DFT results

| crystal | symmetry | system | theory | remark | result |
|---|---|---|---|---|---|
| RhCu8 | I4/mmm | - | r2SCAN meta-GGA | - | density of states within about 0.4 eV of the Fermi level 0.437 states/eV per atom |
| Pd6Au5Ag | P2/m | - | optPBE-vdW | - | density of states within about 0.4 eV of the Fermi level 0.833 states/eV per atom |
| In2Ga3PAs4 | Cm, no. 8 | - | DFT-LDA | - | computed gap between filled and empty levels 0.000 eV |
| MgV2P2O10 | C2/m, no. 12 | Fe dopant on a vanadium site, site fraction 1/6 | r2SCAN meta-GGA | - | net spin moment of the cell 9 μB; largest spin moment on one atom 3.289 μB |
| TiPdSi | Pnma, no. 62 | (110)-oriented surface, 8.0-Å-thick slab | r2SCAN meta-GGA | - | surface energy 2.2 J/m² |
| Nb2CoAl3 | P6_3/mmc, no. 194 | (10-10)-oriented surface, 8.9-Å-thick slab | r2SCAN meta-GGA | - | computed band gap 0.0 eV |
| ScBiTe3 | R3m, no. 160 | - | rVV10 | - | elastic constant C13 20.86 GPa; elastic constant C33 50.36 GPa; elastic constant C44 20.06 GPa; Poisson's ratio (Hill average) 0.259 |
| CsCl-type osmium monosilicide | - | Cu dopant on an Os site, site fraction 1/16 | HSE06 hybrid DFT | - | substitution energy 2.6 eV |
| SnGe7 | C2/m | In substituting for Sn, 1 in 4 | HSE06 hybrid DFT | - | density of states within about 0.4 eV of the Fermi level 0.122 states/eV per atom |
| Pb7Se6Te | C2/m | (001) surface, 9.6 Å film | HISS | - | computed band gap 1.6 eV |
| UPS | P4/nmm, no. 129 | (100)-oriented surface, 14.8-Å-thick slab | DFT (PBEsol) | - | density of states within about 0.2 eV of the Fermi level 1.755 states/eV per atom; spin polarisation near the Fermi level 73.89 %; largest spin moment on one atom 1.839 μB |
| Nb5Mo | C2/m | - | r2SCAN meta-GGA | - | density of states within about 0.4 eV of the Fermi level 1.140 states/eV per atom |
| TaMn2Si | Fm-3m | (110) surface, 4.1 Å film | SevenNet-0 (machine-learned potential) | - | surface energy 2.3 J/m² |
| SrBeSbH | P3m1 | - | HISS+SOC | - | computed band gap 2.0 eV |
| MgPd2Ag | P4/mmm, no. 123 | neutral missing Mg atom, vs. pure elements, 32 atoms/cell | DFT (PBEsol) | - | defect formation energy 3.3 eV |
| KOsF6 (potassium hexafluoroosmate(V)) | R-3, no. 148 | (11-20)-oriented surface, 7.5-Å-thick slab | optPBE-vdW | - | electron affinity 6.3 eV |
| RhNi5In3Sn3 | Pmm2, no. 25 | - | optB88-vdW | - | density of states within about 0.4 eV of the Fermi level 0.511 states/eV per atom |
| Ta4Rh3 | P6/mmm | neutral Rh vacancy, 28-atom cell, Rh-rich | HSE06 hybrid DFT | doubtful: it includes the strain energy of another functional's geometry | defect formation energy 3.7 eV |
| Cs2LiMnO4 | Cmc2_1, no. 36 | N dopant on an O site (site 2 of 3), site fraction 1/16 | HSE06 hybrid DFT | - | lattice constant a 6.003 Å; lattice constant b 12.32 Å; lattice constant c 8.206 Å; mean distance from the doped site to its nearest neighbour 1.568 Å; change in volume per atom 0.634 % |
| V3W6Cr2 | - | (110) film, about 8 Å thick (on the ordered crystal's own axes) | HSE06 hybrid DFT | - | density of states within about 0.2 eV of the Fermi level 0.566 states/eV per atom |
| NbO (niobium monoxide) | Pm-3m, no. 221 | - | OFR2 | - | density of states within about 0.4 eV of the Fermi level 0.392 states/eV per atom |
| TeP2O6F2 | P-3, no. 147 | atomically thin sheet, 2 monolayers | PBEsol+D3(BJ) | - | computed smallest direct gap 4.024 eV |
| Sn2Te3 | R-3m, no. 166 | atomically thin sheet, layer number N = 1 | r²SCAN+rVV10+SOC | doubtful | cleavage energy 0.3 J/m² |
| Mg6AgAl | Fmmm, no. 69 | - | DFT-LDA | - | density of states within about 0.4 eV of the Fermi level 0.414 states/eV per atom |
| Ti3VS8 | Immm, no. 71 | - | MS-PBEl | doubtful: it includes the strain energy of another functional's geometry | energy of mixing from TiS2 and VS2 in the P42/mnm structure 0.662 meV/atom |
| Cs2SrZn2S4 | C2/m, no. 12 | - | HSE06 hybrid DFT | - | volume 29 Å³ per atom |
| Pt2NiAg | R-3m, no. 166 | (11-20)-oriented surface, 4.1-Å-thick slab | EAM (force field) | - | surface energy 2.3 J/m² |
| TaNb14Rh | P4/mmm, no. 123 | neutral missing Nb atom (site 2 of 5), supercell of 32 atoms | r2SCAN meta-GGA | - | mean outward shift of the defect site's first shell of neighbours -0.091 Å; largest shift of a host atom 0.094 Å |
| ScPtGa | P-6m2 | neutral Ga-on-Pt antisite, 36-atom cell | HSE06 hybrid DFT | - | density of states within about 0.4 eV of the Fermi level 0.378 states/eV per atom |
| Li3AgGa2Al3 | P-62m, no. 189 | - | PET-MAD-S 1.6 (machine-learned potential) | - | volume 16 Å³ per atom |
| BaPb4TeS4 | Imm2, no. 44 | - | r2SCAN meta-GGA | - | mean electron mass 0.39 electron masses |
| V5W2Cr | I4/mmm, no. 139 | (100)-oriented surface, 10.6-Å-thick slab | r2SCAN meta-GGA | - | work function 4.9 eV |